Calculated properties

At the DFT-r2SCAN level, NaLu(SO4)2 [P2_1/m, No. 11] shows a density of 4.34 g/cc, an E_compound − E_competing phases of -19 meV per atom and a cohesive energy E_c of 5.02 eV/atom.

According to r2SCAN+U, NiAl2O4 [Imma] has a density of 4.51 g/cc and an E_compound − E_competing phases of 20 meV per atom. When NiAl2O4 (spinel, Fd-3m) is measured, the density is 4.45 g/cm³.

According to DFT-PBE, YCuPdO4 [C2/c] has a density of 6.57 g/cc, an E_compound − E_competing phases of -9 meV per atom, a cohesive energy E_c of 5.06 eV/atom and a density of states at the Fermi level of 0.44 per eV per atom.

According to r2SCAN+D4, hexagonal Bi2Ge2Te5 [P-3m1, No. 164] has a density of 7.08 g/cc and an E_compound − E_competing phases of 43 meV per atom. Experiment gives it a density of 7.244 g/cm³ (trigonal, from X-ray cell).